Calculated properties

With rev-vdW-DF2, we obtain for SiH2CH3 adsorbed on Si-terminated IrSi(011) (axes b < a < c) precovered with 8.9 CH3 per nm² (simulation cell of 1.57 nm² in the surface plane) (remark: the layer has a lower arrangement that the search missed) a minimum bond length from adsorbed-species silicon to surface iridium of 2.34 Å, a minimum bond length from adsorbed-species hydrogen to surface iridium of 1.68 Å, a max. C-H bond length (adsorbate) of 1.10 Å, an intra-adsorbate C–Si bond length of 1.91 Å and a max. Si-H bond length (adsorbate) of 1.78 Å.